low-cristobalite SiO₂(101) carrying 4.9 single silanol (≡Si–OH) sites per nm², etch step (*O)3SiF + HF(g) + H2O(g) → (*O)2SiF2 + *OH + H2O(g) (HF breaking the Si-O back bond, with H2O as the proton's relay; biaxially strained by -2%), lateral cell size: 1.57 nm² / transition-state theory on HSE06-D3(BJ)//r2SCAN+rVV10 with a ωB97M-V cluster correction (remark: r2SCAN+rVV10 missed its lab check on barriers; the products lie above the transition state) / log10 of the rate constant in s⁻¹ for reaction from the adsorbed state at 25 °C -11.5 / log10 of the rate constant in s⁻¹ for reaction from the adsorbed state at 250 °C -1.7 / log10 of the rate constant in s⁻¹ for reaction from the adsorbed state at 600 °C 3.5